| Formula | Functional | Result |
|---|---|---|
| PtSi/Cd2SeTe(110) interface | r2SCAN | energy per unit interface area 0.722 J/m2 |
| R-3c AlF3(0001) on R-3 CaSnO3(0001) | r2SCAN+rVV10 with HSE06 band edges | ΔE_v (AlF3 relative to CaSnO3) -8.56 eV; ΔE_c (AlF3 relative to CaSnO3) -2.62 eV |